| Crystal | Case | Method | Remark | Cation interlayer relaxation Δd_1,2 vs. bulk (counted from the surface inward, top and bottom averaged) [%] | Cation interlayer relaxation Δd_2,3 vs. bulk (counted from the surface inward, top and bottom averaged) [%] | Cation interlayer relaxation Δd_3,4 vs. bulk (counted from the surface inward, top and bottom averaged) [%] |
|---|---|---|---|---|---|---|
| vacuum-separated ZrO$_2$ (001) slab containing 6 cation layers and constructed from the monoclinic structure (space group P21/c) | surface loading of 2 H$_2$O for every 27 Å² of each face | r2SCAN+rVV10 | not checked against measurements | 1.0 | 0.0 | 0.1 |